| Crystal | Case | Method | Remark | ¹⁷O C_Q [MHz] |
|---|---|---|---|---|
| amorphous InGaZnO4 | O atom (bonded to 1 Ga and 3 Zn; 3.65 Å from the defect) at interstitial H (charge +1; as a hydroxyl; nearest metals In at 2.5 Å, In at 2.7 Å, In at 2.7 Å, Ga at 2.7 Å and Ga at 2.8 Å) | HSE06 on r2SCAN geometries | such values missed their lab check; a learned potential made the glass; the sign means little, as η is near 1 | -3.75 |